Calculated properties

La2MgPt6B (space group R-3m, #166) / r²SCAN / mean interband ε2 from 800 to 2500 nm 28
FeNiPt4 (space group Cmmm, #65) / r²SCAN / mean interband ε2 from 800 to 2500 nm 45
Ta2Ni2Ru (space group P4/mbm) / r²SCAN / mean interband ε2 from 800 to 2500 nm 38
Zr6NiC4 (space group Cmcm, #63) / r²SCAN / mean interband ε2 from 800 to 2500 nm 34
CaZn2Al2 (space group I4/mmm, #139) / r²SCAN / mean interband ε2 from 800 to 2500 nm 16
BaIr2Ge2 (space group I4/mmm, #139) / r²SCAN / mean interband ε2 from 800 to 2500 nm 17
Mg3Ga5 (space group Cmcm, #63) / r²SCAN / mean interband ε2 from 800 to 2500 nm 36
Pd3Ag8 (space group C2/m, #12) / r²SCAN / mean interband ε2 from 800 to 2500 nm 20
Y2CoCuAl4 (space group Amm2, #38) / r²SCAN / mean interband ε2 from 800 to 2500 nm 28
AgSn2Sb2 (space group C2/m, #12) / r²SCAN+rVV10 / mean interband ε2 from 800 to 2500 nm 18
Mn2Pt5Cu (space group I4/mmm) / r²SCAN / mean interband ε2 from 800 to 2500 nm 36
Ta5Ga2Sb (space group Fmmm, #69) / r²SCAN / mean interband ε2 from 800 to 2500 nm 35
ScNiGe (space group Pnma) / r²SCAN / mean interband ε2 from 800 to 2500 nm 21
NiPtP (space group Pmn2_1, #31) / r²SCAN / mean interband ε2 from 800 to 2500 nm 46
Sc8Ru2Pd (space group Imm2, #44) / r²SCAN / mean interband ε2 from 800 to 2500 nm 25
CaPd4Si4 (space group P4_2/nmc, #137) / r²SCAN / mean interband ε2 from 800 to 2500 nm 31
LaBeGe2 (space group Cmcm, #63) / r²SCAN / mean interband ε2 from 800 to 2500 nm 33
Cr2FeB2 (space group Immm) / r²SCAN / mean interband ε2 from 800 to 2500 nm 41
Ni2RuZnN (space group P4/mmm, #123) / r²SCAN / mean interband ε2 from 800 to 2500 nm 26
FeNbN (space group P4/nmm, #129) / r²SCAN / mean interband ε2 from 800 to 2500 nm 23
Cu2Au7Ga2 (space group C2/m) / r²SCAN / mean interband ε2 from 800 to 2500 nm 51
ScMgRh (space group I4mm, #107) / r²SCAN / mean interband ε2 from 800 to 2500 nm 46
RhPdPt (space group P3m1, #156) / r²SCAN / mean interband ε2 from 800 to 2500 nm 70
Y2ScAgO (space group P4/mmm, #123) / r²SCAN / mean interband ε2 from 800 to 2500 nm 19